orthorhombic MgZr2Ir2 intermetallic (Immm) by r2SCAN → perceptual lightness L* 72, CIE a* 5, CIELAB b* (+ yellow, − blue) -4, chroma (C*ab) 6
SrAg11Zn (C2/m) by r2SCAN → perceptual lightness L* 93, CIE a* 0.00, CIELAB b* (+ yellow, − blue) 3, chroma (C*ab) 3
Sc2ZrZn2 (P4/mbm) by r2SCAN → perceptual lightness L* 76, CIE a* 4, CIELAB b* (+ yellow, − blue) 10, chroma (C*ab) 11
Ca8RhAg2 (C2/m) by r2SCAN → perceptual lightness L* 82, CIE a* -3, CIELAB b* (+ yellow, − blue) 5, chroma (C*ab) 5
Chevrel phase Mo6HoSe8 by r2SCAN → perceptual lightness L* 72, CIE a* 1, CIELAB b* (+ yellow, − blue) 2, chroma (C*ab) 2
tetragonal SrPdIn3 intermetallic (I4mm) by r2SCAN → perceptual lightness L* 82, CIE a* 8, CIELAB b* (+ yellow, − blue) 11, chroma (C*ab) 13
Pt5ZnBi (P4/mmm) by r2SCAN → perceptual lightness L* 86, CIE a* -1, CIELAB b* (+ yellow, − blue) 2, chroma (C*ab) 2
La2RhZn3 (Pmm2) by r2SCAN → perceptual lightness L* 80, CIE a* 4, CIELAB b* (+ yellow, − blue) 3, chroma (C*ab) 5
tetragonal Pd4La2Ge3P (P-4m2) by r2SCAN → perceptual lightness L* 75, CIE a* -2, CIELAB b* (+ yellow, − blue) 7, chroma (C*ab) 7
Mg2IrCu (P4/mmm) by r2SCAN → perceptual lightness L* 83, CIE a* 2, CIELAB b* (+ yellow, − blue) 2, chroma (C*ab) 3
monoclinic Sc6GeTe2Se3 (C2/m) by r2SCAN → perceptual lightness L* 62, CIE a* 1, CIELAB b* (+ yellow, − blue) -1, chroma (C*ab) 1
tetragonal TiRhPdSn intermetallic (I-4m2) by r2SCAN → perceptual lightness L* 76, CIE a* -1, CIELAB b* (+ yellow, − blue) -1, chroma (C*ab) 2
orthorhombic ScNiIrZn intermetallic (Pmmm) by r2SCAN → perceptual lightness L* 84, CIE a* -2, CIELAB b* (+ yellow, − blue) 11, chroma (C*ab) 11
HfTi2AgN (P4/mmm) by r2SCAN → perceptual lightness L* 76, CIE a* 2, CIELAB b* (+ yellow, − blue) -3, chroma (C*ab) 4
hexagonal Zr2Cu3Zn intermetallic (P63/mmc) by r2SCAN → perceptual lightness L* 82, CIE a* 1, CIELAB b* (+ yellow, − blue) 4, chroma (C*ab) 4
Sc4TiPt5 (P4/mmm) by r2SCAN → perceptual lightness L* 76, CIE a* 2, CIELAB b* (+ yellow, − blue) 38, chroma (C*ab) 38